First-principles data

cubic Ba$_3$MgN (Pm$\bar{3}$m)
functional: WC
electronic density of states near the Fermi level (within about 0.2 eV): 1.020 states/eV per atom